DFT results

compound & system & method & remark & segregation energy from the same sort of site in bulk NiAl (negative if bound) (most stable site) [eV] \\
\hline
S-on-Al substitutional defect at a CsCl-type NiAl Σ5 (210)[001] symmetric tilt CSL boundary & 1.36 solute atoms/nm² & RPBE & not checked against measurements & -1.56 \\